Relaxed structures from a DFT study of As on Si's site next to vanadium (V, which isn't a vacancy) on Si's site in SiC (P63mc); 4H polytype, on the hexagonal site of Si and the quasi-cubic site of Si

They can include metastable forms, forms that only their symmetry keeps from distorting, and reference structures, such as a clean host or a free molecule. Many lattices were held, and may come from another functional. Learned potentials proposed many of the starting structures, and made any amorphous part.

A supercell with the defect (1 As, 80 C, 78 Si and 1 V atoms, charge +1, net moment 1 μB), relaxed in HSE06:
160
Lattice="-6.1558 10.6622 0 7.6948 -2.6655 -10.0772 -12.3116 -5.3311 0" pbc="T T T"
Si -6.156 -5.33 -10.076
Si -0.003 -5.329 -10.074
Si 1.539 -2.66 -10.076
Si -3.078 -0.004 -10.075
Si -4.638 2.653 -10.067
Si -1.513 2.653 -10.06
Si 0.005 5.332 -10.074
Si -3.075 5.358 -10.06
C -6.157 -5.331 -8.168
C -3.073 -5.33 -8.192
C -7.701 -2.662 -8.193
C -4.614 -2.662 -8.191
C -1.538 -2.664 -8.187
C 1.539 -2.665 -8.188
C 4.615 -2.674 -8.199
C -9.235 -0.001 -8.191
C -6.157 0.001 -8.187
C -3.077 0.002 -8.188
C -0.003 0.001 -8.189
C 3.069 0.003 -8.199
C -10.773 2.658 -8.194
C -7.695 2.665 -8.187
C -4.616 2.666 -8.187
C -1.538 2.666 -8.183
C 1.538 2.666 -8.189
C -6.153 5.333 -8.187
C -3.077 5.33 -8.184
C 0 5.33 -8.188
Si -4.603 -6.233 -7.577
Si -3.077 -3.553 -7.567
Si 0 -3.553 -7.558
Si -6.161 -3.535 -7.575
Si -7.699 -0.886 -7.559
Si -4.617 -0.884 -7.561
Si -1.54 -0.887 -7.558
Si 1.535 -0.887 -7.559
Si 4.592 -0.902 -7.577
Si -9.234 1.772 -7.559
Si -6.159 1.776 -7.557
Si -3.078 1.776 -7.556
Si 0.002 1.775 -7.555
Si 3.075 1.776 -7.561
Si -7.691 4.441 -7.562
Si -4.618 4.443 -7.556
Si -1.537 4.443 -7.554
Si 1.539 4.442 -7.558
Si -3.08 7.109 -7.555
Si -0.002 7.106 -7.561
C -7.774 -6.266 -5.708
C -9.241 -3.554 -5.664
C -3.08 -3.554 -5.666
C -6.173 -3.454 -5.686
C -10.776 -0.891 -5.662
C -7.704 -0.874 -5.663
C -4.612 -0.873 -5.662
C -1.544 -0.887 -5.662
C 1.523 -0.888 -5.664
C -12.315 1.77 -5.664
C -9.227 1.763 -5.664
C -6.155 1.778 -5.663
C -3.078 1.781 -5.662
C -0.005 1.776 -5.661
C -10.699 4.38 -5.689
C -7.68 4.441 -5.663
C -4.617 4.439 -5.663
C -1.541 4.44 -5.662
C -6.157 7.108 -5.663
C -3.086 7.094 -5.663
V -6.14 -5.319 -5.147
Si -4.607 -2.641 -5.067
Si -9.212 5.329 -5.068
Si -1.534 -2.662 -5.044
Si -7.721 -2.642 -5.036
Si -9.239 -0.002 -5.038
Si -6.16 0.005 -5.043
Si -3.072 0.01 -5.041
Si -0.006 0.002 -5.04
Si 3.062 -0.002 -5.044
Si -10.767 2.634 -5.037
Si -7.693 2.662 -5.044
Si -4.616 2.666 -5.039
Si -1.539 2.667 -5.039
Si 1.533 2.666 -5.04
Si -6.145 5.333 -5.042
Si -3.079 5.325 -5.039
Si -0.002 5.326 -5.04
Si -4.617 7.997 -5.042
Si -1.549 7.983 -5.043
C -9.236 -5.334 -3.153
C -4.612 -2.627 -3.163
C -6.155 0.003 -3.152
C -13.854 2.664 -3.152
C -7.692 2.665 -3.153
C -9.198 5.315 -3.163
C -6.151 5.329 -3.152
C -7.693 7.997 -3.151
C -4.616 7.996 -3.151
C -10.774 -2.666 -3.148
C -7.699 -2.66 -3.145
C -12.312 -0.001 -3.149
C -9.235 0 -3.147
C -3.077 0.006 -3.15
C -0.002 0 -3.149
C -10.772 2.66 -3.147
C -4.616 2.666 -3.15
C -1.539 2.666 -3.149
C -12.329 5.323 -3.131
C -3.077 5.329 -3.149
Si -10.775 -4.442 -2.52
Si -7.72 -4.432 -2.516
Si -12.313 -1.777 -2.518
Si -9.241 -1.772 -2.515
Si -6.176 -1.757 -2.513
Si -3.052 -1.755 -2.513
Si -13.851 0.884 -2.519
Si -10.773 0.881 -2.515
Si -7.696 0.888 -2.519
Si -4.616 0.893 -2.519
Si -1.535 0.895 -2.518
Si -12.316 3.529 -2.518
Si -9.227 3.526 -2.513
Si -15.391 3.553 -2.52
Si -6.152 3.553 -2.52
Si -3.076 3.554 -2.518
As -10.765 6.223 -2.512
Si -7.663 6.23 -2.513
Si -4.611 6.22 -2.52
Si -6.149 8.888 -2.52
C -10.772 -4.443 -0.625
C -12.311 -1.777 -0.62
C -9.232 -1.775 -0.622
C -6.154 -1.777 -0.623
C -13.85 0.888 -0.624
C -10.771 0.888 -0.622
C -7.694 0.889 -0.624
C -4.616 0.889 -0.625
C -1.537 0.89 -0.621
C -15.388 3.554 -0.624
C -12.31 3.551 -0.623
C -9.233 3.554 -0.624
C -6.157 3.556 -0.627
C -3.076 3.554 -0.621
C -13.852 6.223 -0.621
C -10.764 6.224 -0.578
C -7.691 6.221 -0.623
C -4.616 6.22 -0.626
C -9.229 8.885 -0.626
C -6.154 8.884 -0.626
Si -10.772 -2.666 -0.005
Si -12.311 0 -0.004
Si -9.233 0 0
Si -3.077 0.002 -0.005
Si 0.001 -0.003 -0.006
Si -13.855 2.661 0
Si -7.691 2.663 0
Si -4.62 2.667 -0.007
Si -15.395 5.329 0
Si -6.15 5.329 0
Si -3.08 5.331 -0.005
Si -4.617 7.995 -0.002
